First-principles data

* Zn3Ga5 (space group R-3m), neutral Zn vacancy, 32-atom cell: r²SCAN mean outward shift of the defect site's first shell of neighbours -0.059 Å, largest shift of a host atom 0.243 Å
* Ta3WO6 (space group R3): r²SCAN lattice constant a 4.812 Å, lattice constant c 16.83 Å
* Sr2Pd4PSb3 (space group P-4m2), As_P, 1 in 4: r²SCAN lattice constant a 4.612 Å, lattice constant c 10.51 Å, mean distance from the doped site to its 4 nearest neighbours 2.714 Å, change in volume per atom 0.438 %
* KRb3Cd2Cl4Br4 (space group Amm2): HSE energy of mixing from Rb2CdCl2Br2 and K2CdCl2Br2 in the I4/mmm structure 0.704 meV/atom
* clausthalite (PbSe), Zn_Pb, 1 in 16: HSE calculated widest gap near the Fermi level 0.823 eV, calculated gap between filled and empty levels 0.823 eV [measured: undoped PbSe (rocksalt, Fm-3m): band gap 0.26 eV (direct)]
* InAl2NAs2 (space group I-4m2), V_As^{0}, 30-atom cell: DFT-LDA net spin moment of the cell 0.968 μB, largest spin moment on one atom 0.210 μB
* gold silver antimonide AuAgSb (space group F-43m), (110) slab, 18.2 Å film: r2SCAN+SOC surface energy 0.54 J/m2
* W2STe3 (space group Pmn2_1), P_S, 1 in 4: HSE (remark: doubtful: it includes the strain energy of another functional's geometry) substitution energy 1.43 eV
* Mg-Pd-In compound Mg5PdIn2 (space group I4/mmm): r²SCAN volume 20.1 Å³/atom
* Y-Zn-Ga compound Y3Zn2Ga (space group P4/mmm), (110) slab, 7.5 Å film: GGA-PBEsol density of states within about 0.2 eV of the Fermi level 0.784 states/eV per atom
* lanthanum germanide La4Ge3 (space group I-43d): r²SCAN lattice constant a 9.396 Å [measured: a = 9.356 Å (Th3P4 type)]
* GdSF (space group P4/nmm), neutral Li interstitial, 24-atom cell: HSE (remark: doubtful) largest spin moment on one atom 6.871 μB